First-principles data

Calculations on hafnium-site osmium in monoclinic hafnium oxide [P2₁/c, #14] (charge -1, spin 1/2, about C1 symmetry, nucleus: Os with 6 O at 2.01 to 2.21 Å, part of the defect and with the most spin) with DD-PBE0 on HSE06 geometries (remark: transition-metal guests' couplings missed their lab check; the orbital term is left out, and may be large; the isotropic part lacks core polarization) yield a b(¹⁸⁹Os) (with A∥ = a + 2b) of 69.5 MHz.

With PBEsol on HSE06 geometries, we obtain for aluminum-site osmium in wurtzite aluminum nitride [P6₃mc, #186] (charge +2, spin 1/2, about Cs symmetry, nucleus: Os with 4 N at 1.87 to 2.01 Å, part of the defect and with the most spin) (remark: transition-metal guests' couplings missed their lab check; the orbital term is left out, and may be large; the isotropic part lacks core polarization) a b(¹⁸⁹Os) (with A∥ = a + 2b) of -69.5 MHz.